Compound & System & Functional & Remark & d$_{33}$,f along the film normal [pm/V] \\
\hline
wurtzite Al0.75Sc0.25N with B on 8.33% of the cation sites & (0001) film at +2% biaxial strain, one quasi-random Al32Sc12B4N48 cell, single domain & GGA-PBEsol & the same calculation in r2SCAN+rVV10 missed its lab check & 17.87 \\
Al-substituted polar orthorhombic ZrO$_{2}$ with Al on 6.25% of cation sites and 1.56% of the O sites vacant to compensate it & (001) film at -1% biaxial strain, one quasi-random Zr30Al2O63 cell, single domain, axis 1 the long one and 3 along the polarization as counted from fluorite & r²SCAN & not checked against measurements & -2.77 \\